DFT results

Formula; Symmetry; System; Functional; Remark; Result
GaSb; F-43m; perfect screw dislocation, Burgers vector 1/2⟨110⟩, line along ⟨110⟩, lowest core structure found, dipole array with cores 21 Å apart; DFT-r2SCAN; "not checked against measurements; a split core, whose energy depends on the cell; the lowest core is split in two, so its energy depends on the cell"; "core energy for a core radius of one Burgers vector 0.267 eV/Å; dislocation line energy (core + elastic) 0.597 eV/Å"
ZnTe; F-43m; 90° Shockley partial, Burgers vector 1/6⟨112⟩, line along ⟨110⟩, glide plane (111), core structure: glide set, unreconstructed, dipole array with cores 20 Å apart; DFT-r2SCAN; not checked against measurements; "mean core energy of the Te and Zn cores for a core radius of one Burgers vector 0.204 eV/Å; total energy per unit length of dislocation line, E_core + Eel + ESF, Te/Zn core average 0.443 eV/Å; prelogarithmic factor Kb²/4π 0.110 eV/Å; excess volume per unit length, mean of the Te and Zn cores 1.9 Å³/Å"